Calculated properties

With r²SCAN, we obtain for cubic lead nickel oxide (PbNiO₃) (space group #221) a crystal density of 9.622 g/cc, a mean nearest-neighbour (NN) spacing of 2.049 Å, a cell parameter a of 3.784 Å and a mean distance between the lead site and the 12 closest atoms of 2.675 Å. Calculations on monoclinic C₇H₈N₄O (space group #4) with r2SCAN+D3(BJ) yield a crystal density of 1.487 g/cc, a mean nearest-neighbour (NN) spacing of 1.161 Å, a unit-cell edge length b of 5.075 Å, a cell parameter along the c axis of 17.09 Å and an avg. 1NN shell distance (O site) of 1.240 Å. With r²SCAN, we obtain for cubic rubidium lithium cadmium fluoride (Rb₂LiCdF₆) (space group #225) (under biaxial strain of -1% in the (001) plane) a crystal density of 4.583 g/cc, a mean nearest-neighbour (NN) spacing of 2.225 Å, a shortest Rb–X distance (X in the first shell) of 2.939 Å, a maximum first-shell bond length around rubidium of 2.969 Å and a relative change in the (001) interplanar spacing of 1.028 %. Calculations on InAl3AsSb3 (space group R3m) with r²SCAN yield a crystal density of 4.516 g/cc, a mean nearest-neighbour (NN) spacing of 2.616 Å, a cell parameter a of 4.360 Å, a cell parameter along the c axis of 42.61 Å and a mean distance between the arsenic site and the 4 closest atoms of 2.612 Å.